First-principles data

Formula & Symmetry & Functional & Result \\
\hline
HgAuSF & C2/c & r²SCAN+D4 & ρ_calc 8.94 g cm⁻³; energy above the convex hull of competing phases 37 meV per atom \\
Li2FeF4 & C2 & r²SCAN+U & calculated Eg 2.72 eV \\